First-principles data

[GGA-PBEsol] NiCoSe4(110) (No. 10), 11.6 Å film: surface energy γ = 0.5 J m-2
[LDA] Zn2AsBr(11-20) (No. 160), 4.1 Å film: mean NN distance = 2.336 angstrom, film thickness measured between the outermost atomic centers = 2.990 angstrom, shortest interatomic contact = 2.301 angstrom
[WC] InBAsBi(11-20) (No. 160), 4.1 Å film: IP = 4.7 eV
[LDA] Mg4CdZnO6 (P2/m), neutral Mg vacancy (site 2 of 2), 24-atom cell: net μ_spin per cell = 1.997 μ_B, largest on-site spin moment = 0.241 μ_B
[GGA-PBE] Fe2BiScO6 (No. 146), aluminum at the iron position (3-fold site), 1 in 8: cell length a = 5.399 angstrom, c lattice constant = 14.04 angstrom, average of the 3 shortest interatomic distances from the doping site = 1.872 angstrom, relative change in volume per atom = -0.906 %
[RPBE] PtRh(110) (No. 123), 11.6 Å film: density of states within about 0.2 eV of the Fermi energy = 1.783 states/eV per atom
[GGA-PBEsol] A15 SnNb3, neutral niobium vacancy, 32-atom cell: mean outward NN displacement Δr around the defect = 0.016 angstrom, maximum host-atom displacement = 0.060 angstrom
[WC] YB2, thin film exposing the (11-20) face, about 10 Å thick, with Hf for the outermost Y: E_vac − E_F = 4.2 eV
[GGA-PBE] ordered Hf0.25Zr0.75O2 (No. 25), phosphorus at the oxygen position (site 6 of 6), 1 in 16: cell length a = 3.689 angstrom, b lattice parameter = 7.508 angstrom, c lattice constant = 5.374 angstrom, average of the 2 shortest interatomic distances from the doping site = 2.442 angstrom, relative change in volume per atom = 7.939 %
[revTPSS] B2 ScAg (Pm-3m): computed bandgap = 0.0 eV
[PET-MAD-S 1.6 (machine-learned potential)] V3Sb2 (No. 166): atomic volume = 18 Å^3/atom
[HSE06@PBE] Al2BAs3(11-20) (No. 156), 3.8 Å film: electron affinity = 3.6 eV